DFT results

compound  symmetry  method  remark  net magnetization [μB per atom]
NaO5PSr2  I4/mcm  r2SCAN  -  0.00
AlO3Ti6  P-3m1  r2SCAN  the magnetic order is undecided  0.00
Au2Na3PtSn3  P-62m  r2SCAN  -  0.00
Pt2Sr3  R-3  r2SCAN  -  0.00
BInMg15P32Sn15  P1  r2SCANh  -  0.00
CaGa2O4  Pna2_1  HSE06  -  0.00
B16Co15Cu  Pm  r2SCAN  -  0.00
Al2B9Nd2  I4/mmm  r2SCAN  4f moments left out  0.00
GeP2Zn  P-4m2  r2SCAN+rVV10  -  0.00
BaCoFe8Si4  I4/mcm  r2SCAN  the magnetic order is undecided  1.62
GaGe7N16Zn8  P1  r2SCAN  -  0.00
F8InTa  P4/m  r2SCAN+rVV10  -  0.00
O16RbSc3Ta2Te2  P2/c  r2SCAN  -  0.00
Hg7N6Ti10  P2/m  r2SCAN  -  0.00
BaHO2Y  P3_221  r2SCAN  -  0.00
Ca2F16Li3NaZr2  P-4  HSE06  -  0.00
BiLi3  Pm-3m  HSE06  -  0.00
C4HfNTi4  R-3m  r2SCAN  -  0.00
LuNaO2  R-3m  r2SCAN+rVV10  -  0.00
B5HHf3Hg  P-3m1  r2SCAN  -  0.00
LuMn7O24Y8  P-1  r2SCAN+U  -  0.70
CdIn4Li4S6Se4Zn  Pmc2_1  r2SCAN+rVV10  -  0.00
Si2W  C2/c  r2SCAN  -  0.00
Al2Fe3O12Si3  Cc  r2SCAN+U  the magnetic order is undecided  0.00